Calculated properties

MoO₂(CH₃)F(ads) → MoO₂F(ads) + CH₃(ads) on Mo(110) by optB88-vdW//rev-vdW-DF2 (remark: the same calculation in rev-vdW-DF2 missed its lab check) -> activation barrier from the adsorbed reactant 0.24 eV
elementary step cyclo[C(CHCH)CHCHCHCHCH]* → cyclo[C(CHC)CHCHCHCHCH]* + H* on the Ru(10-15) surface by RPBE//rev-vdW-DF2 -> activation barrier from the adsorbed reactant 0.53 eV
elementary step CCHCH₂CCCH₂CHC* + * → CCHCH₂CCCHCHC* + H* on Ir(211) by optB88-vdW//rev-vdW-DF2 (remark: the same calculation in rev-vdW-DF2 missed its lab check) -> activation barrier from the adsorbed reactant 0.55 eV
SiHOC(CH₃)(CHC(CH₃)(O))* → acac* + SiH* on the Si-terminated NiSi₂(111) surface, acac: acetylacetonate by rev-vdW-DF2 (remark: this method missed its lab check) -> activation barrier from the adsorbed reactant 1.36 eV
the reaction (Cp)* → cyclo[CCHCHCHCH]* + H* on Rh(211) by RPBE//rev-vdW-DF2 -> activation barrier from the adsorbed reactant 1.18 eV
splitting of cyclo[CH(SiH)CHCHCHCH]* into cyclopentadienyl* and SiH* on CsCl-type RuSi(110) with mixed Ru/Si termination by rev-vdW-DF2 (remark: this method missed its lab check; the saddle has no imaginary mode on a rigid slab) -> activation barrier from the adsorbed reactant 0.71 eV
the reaction Ti(C2H5)F3* → TiF3* + C2H5* on Al-terminated γ-TiAl(110) by optB88-vdW//rev-vdW-DF2 (remark: the same calculation in rev-vdW-DF2 missed its lab check) -> activation barrier from the adsorbed reactant 1.02 eV
splitting of CH₃NC(CH₃)NCH₂* into CH₃CNCH₂* + CH₃N* on the mixed nickel/silicon-terminated NiSi(111) surface by RPBE//rev-vdW-DF2 (remark: the surface itself rearranges) -> activation barrier from the adsorbed reactant 1.30 eV, energy of the transition state relative to the gas-phase reactant -0.56 eV
the reaction Al(acac)(CH3)2* → Al(CH3)2* + acac* on Al/Sc-terminated Al3Sc(111), acac: acetylacetonate by rev-vdW-DF2 (remark: this method missed its lab check; an earlier saddle may be higher) -> activation barrier from the adsorbed reactant 0.33 eV, energy of the transition state relative to the gas-phase reactant -1.18 eV
SiH₃SiH₂(ads) → SiH₃(ads) + SiH₂(ads) on Cu(111) by rev-vdW-DF2 (remark: this method missed its lab check) -> activation barrier from the adsorbed reactant 0.17 eV
reaction SiC* → C* + Si* on Si-terminated tetragonal WSi2(112) by r2SCAN+rVV10//rev-vdW-DF2 (remark: the same calculation in rev-vdW-DF2 missed its lab check; the surface itself rearranges) -> activation barrier from the adsorbed reactant 1.21 eV
splitting of CH₂CH* into CH₂* and CH* on the C54-TiSi₂(111) surface with silicon as the outermost layer by optB88-vdW//rev-vdW-DF2 (remark: the same calculation in rev-vdW-DF2 missed its lab check) -> activation barrier from the adsorbed reactant 1.06 eV
dissociation of adsorbed BBB into adsorbed B2 and B on the Co/Si-terminated CoSi(100) surface by RPBE//rev-vdW-DF2 (remark: the surface itself rearranges; an adsorbed atom has sunk below the surface; the saddle has no imaginary mode on a rigid slab) -> activation barrier from the adsorbed reactant 1.07 eV
Al(C₂H₅)₃_ad → Al(C₂H₅)₂_ad + C₂H₅_ad on CuAl₂(001) (θ phase, Al-terminated, 4.1 preadsorbed C₂H₅/nm²), slab cell with a surface area of 1.46 nm² by rev-vdW-DF2 (remark: this method missed its lab check on clean surfaces' barriers; the surface itself rearranges; the layer rearranges into a higher form than its reference, and a lower one may exist; getting through the layer probably has a higher barrier) -> activation barrier from the adsorbed reactant 0.20 eV
the reaction Ti(NH3)I4* → Ti(NH3)I3* + I* on N/Ti-terminated TiN(100) by r2SCAN+rVV10//rev-vdW-DF2 (remark: the same calculation in rev-vdW-DF2 missed its lab check) -> activation barrier from the adsorbed reactant 0.50 eV
dissociation of adsorbed Al(CH₂CHCH₂)I into adsorbed Al(CH₂CHCH₂) and I on the Al/Co-terminated CoAl(110) surface by optB88-vdW//rev-vdW-DF2 (remark: the same calculation in rev-vdW-DF2 missed its lab check) -> activation barrier from the adsorbed reactant 0.09 eV
Mo(NH₃)(OH)* → MoO(NH₃)* + H* on the Mo/N-terminated β-Mo₂N(001) surface by r2SCAN+rVV10//rev-vdW-DF2 (remark: the same calculation in rev-vdW-DF2 missed its lab check) -> activation barrier from the adsorbed reactant 0.95 eV
transfer of one H atom from adsorbed cyclo[CH₂CHCHCHCHCH] to the W(110) surface to leave adsorbed C₆H₆ by r2SCAN+rVV10//rev-vdW-DF2 (remark: the same calculation in rev-vdW-DF2 missed its lab check) -> activation barrier from the adsorbed reactant 0.09 eV
surface step RhF* -> Rh* + F* on MnP-type RhSi (011), Si-terminated, in the b < a < c axis setting by optB88-vdW//rev-vdW-DF2 (remark: the same calculation in rev-vdW-DF2 missed its lab check; a bond is so stretched that an adsorbate may be little more than its pieces) -> activation barrier from the adsorbed reactant 0.19 eV
dissociative splitting of O₂(ads) to 2 O(ads) over Al-terminated RuAl (100) by rev-vdW-DF2 (remark: this method missed its lab check; it probably has a faster way to split; the saddle is mainly another motion than the bond's breaking) -> activation barrier from the adsorbed reactant 0.05 eV, energy of the transition state relative to the gas-phase reactant -3.38 eV
dissociation of adsorbed CH₂NH₂ into adsorbed CHNH₂ and H on the Co/Si-terminated CoSi₂(110) surface by r2SCAN+rVV10//rev-vdW-DF2 (remark: the same calculation in rev-vdW-DF2 missed its lab check) -> activation barrier from the adsorbed reactant 1.04 eV
AlClF* → AlCl* + F* on the Al-terminated Al₃Ti(110) surface by rev-vdW-DF2 (remark: this method missed its lab check) -> activation barrier from the adsorbed reactant 0.57 eV
SiH₂I₂* -> SiH₂I* + I* on PtSi(011) with Si termination, in the b < a < c setting by optB88-vdW//rev-vdW-DF2 (remark: the same calculation in rev-vdW-DF2 missed its lab check) -> activation barrier from the adsorbed reactant 0.15 eV, energy of the transition state relative to the gas-phase reactant -0.52 eV
elementary step HCOO* + * → HCO* + O* on Ni(111) by r2SCAN+rVV10//rev-vdW-DF2 (remark: the same calculation in rev-vdW-DF2 missed its lab check) -> activation barrier from the adsorbed reactant 1.07 eV